DFT results

formula	symmetry	system	method	theoretical band gap [eV]
VMo	P4/nmm	2 + 2 superlattice	DFT-HSE06	0.00
Br4CsIn2Na	P2/m	-	DD-PBE0	3.48